Calculated properties

gaseous HiPr-amd (name: N,N'-diisopropylacetamidine) was studied in ωB97X-D3(BJ), where its d(N-H) equals 1.006 Å.
an N dangling bond (back-bonded to two Si atoms) with added H near the Si₄O₅N₂/Si(001) interface (3.7 Å from interface 2 on the amorphous Si₄O₅N₂ side) was studied in r²SCAN (remark: one site in one model; this method missed its lab check), where its N-H bond length, charge state 0 equals 1.011 Å, its ν̃_harm(N-H), charge state 0 equals 3575 cm-1, its anharmonic N–H stretch-mode frequency at charge state 0 equals 3434 cm-1, its harmonic N–²H stretching frequency, charge state 0 equals 2612 cm-1 and its ν_anh(N-D), charge 0 equals 2537 cm-1.
Within r²SCAN, a single oxygen vacancy with an added NH unit near the amorphous HfO₂/amorphous In₂O₃ heterointerface (1.3 Å from interface 1 on the amorphous In₂O₃ side) (remark: one site in one model; the passivant doesn't stay bonded at the defect; this method missed its lab check) is found to have a N-H bond length, charge state +4 of 1.019 Å, a ν̃_harm(N-H), charge state +4 of 3321 cm-1, an anharmonic N–H stretch-mode frequency at charge state +4 of 3122 cm-1, a harmonic N–²H stretching frequency, charge state +4 of 2427 cm-1 and a ν_anh(N-D), charge +4 of 2320 cm-1.
Within r²SCAN, an N dangling bond (backed by two Si) with added H near the interface of nitrided SiO2 on Si(110) (0.2 angstroms inside the silicon from interface 2) (remark: one site in one model; this method missed its lab check) is found to have a N-H bond length, charge state 0 of 1.016 Å, a ν̃_harm(N-H), charge state 0 of 3440 cm-1, an anharmonic N–H stretch-mode frequency at charge state 0 of 3253 cm-1, a harmonic N–²H stretching frequency, charge state 0 of 2514 cm-1 and a ν_anh(N-D), charge 0 of 2414 cm-1.
Within r²SCAN, an N dangling bond (backed by three Ga) with added H near the interface of Al2SiO5 on GaN(0001) (d = 1.2 Å into GaN, interface 2: N-polar GaN(0001̄)/Al₂SiO₅) (remark: one site in one model; this method missed its lab check) is found to have a N-H bond length, charge state 0 of 1.022 Å, a ν̃_harm(N-H), charge state 0 of 3423 cm-1, an anharmonic N–H stretch-mode frequency at charge state 0 of 3276 cm-1, a harmonic N–²H stretching frequency, charge state 0 of 2501 cm-1 and a ν_anh(N-D), charge 0 of 2422 cm-1.